crystal; case; theory; remark; atoms-in-molecules (AIM) charge of the reacting Cu atom at the transition state [e]; atoms-in-molecules (AIM) charge of the reacting Ru atom at the transition state [e]; atoms-in-molecules (AIM) charge of the reacting C atom at the transition state [e]
pristine Cu(111); "reaction Ru(tmm)(CO)3 → Ru(tmm)(CO)2* + CO* (Ru(tmm)(CO)3 = tricarbonyl(trimethylenemethane)ruthenium) at a full inhibitor layer of CF3COOH (bound by CF3COOH → C2O2F3* + ½ H2; 6.1 per nm²), 1.48 nm² cell"; r2SCAN+rVV10; "a surface atom is drawn up, over an unknown barrier; an unconfirmed saddle"; 0.72; 0.75; 1.02